Simulation summary

NbZr2HfSe8 (space group I4/mmm, #139)
functional: AM05
remark: doubtful: it includes the strain energy of another functional's geometry
E_form: -0.84 eV per atom